[DFT (PBEsol)] CaSF (C2/m) (remark: doubtful: it relaxed to a cell whose proportions differ from the given one's by over 8%): min. optical phonon freq. at Γ (imag. as negative) = 80.19 1/cm, average electronic part of the relative permittivity = 3.837, polarization-averaged long-wavelength refractive index = 1.959
[rVV10] CaBi2S4 (R-3m): min. optical phonon freq. at Γ (imag. as negative) = 30.89 1/cm
[EAM (force field)] Ti₄Co₇Ni (P2/m), 20 GPa: min. optical phonon freq. at Γ (imag. as negative) = 70.57 1/cm
[DFT (r2SCAN)] BaCaGe2O6 (Fm-3m), on the lattice of BaSrGe2O6: min. optical phonon freq. at Γ (imag. as negative) = -141.5 1/cm
[DFT (r2SCAN)] TlGaCl2F4 (C2/m): min. optical phonon freq. at Γ (imag. as negative) = 77.29 1/cm, average electronic part of the relative permittivity = 3.194, polarization-averaged long-wavelength refractive index = 1.787
[SevenNet-0 (machine-learned potential)] Pt₅IrGe₂Si (Amm2) (remark: doubtful: it relaxed to a cell whose proportions differ from the given one's by over 8%): min. optical phonon freq. at Γ (imag. as negative) = 44.61 1/cm
[PET-OMat-S (machine-learned potential)] Ni₅AuSn₆ (R3̄), 4 GPa: min. optical phonon freq. at Γ (imag. as negative) = 68.21 1/cm
[rVV10] Pt3TeS2Se3 (Cm), -3% uniaxial strain along [010]: min. optical phonon freq. at Γ (imag. as negative) = 63.90 1/cm
[DFT (r2SCAN)] Cs₂K₂OCl₂ (I4/mmm): min. optical phonon freq. at Γ (imag. as negative) = 35.35 1/cm
[DFT (r2SCAN)] Pt₃Au₂ (P3̄m1): min. optical phonon freq. at Γ (imag. as negative) = 22.35 1/cm
[DFT (PBEsol)] double perovskite La₂FeCoO₆ (R3̄): min. optical phonon freq. at Γ (imag. as negative) = 55.34 1/cm
[PET-OMAD-S (machine-learned potential)] alpha-quartz germanium oxide (P3₁21), (0001)-plane biaxial strain: +3%, cell clamped out of plane: min. optical phonon freq. at Γ (imag. as negative) = 108.5 1/cm
[PET-OMAD-S (machine-learned potential)] Cd5ZnSSe5 (R3), +1% biaxial strain in the (0001) plane, other dimensions held: min. optical phonon freq. at Γ (imag. as negative) = 37.18 1/cm
[DFT (LDA)] PbGe₃O₈ (Cmmm): min. optical phonon freq. at Γ (imag. as negative) = 91.24 1/cm
[DFT (PBEsol)] ZnIn2SnSb4 (I-42m): min. optical phonon freq. at Γ (imag. as negative) = 39.50 1/cm, direction-averaged lattice contribution to the thermal conductivity at 300 K = 9.663 W m-1 K-1, κ_ph(300 K) perpendicular to the c axis = 9.695 W m-1 K-1, lattice thermal conductivity κ_L along c at 300 K = 9.600 W m-1 K-1, mean κ_lat of the monoisotopic crystal at T = 300 K = 9.762 W m-1 K-1
[DFT (PBEsol)] NiRh₂Zn₃ (P4/mmm): min. optical phonon freq. at Γ (imag. as negative) = 110.7 1/cm, ρ_ph(300 K) in the ab plane = 5.188 μΩ cm, ρ_ph(300 K) along c = 7.382 μΩ cm, λ = 0.134, electron mean free path at 300 K = 19.22 nm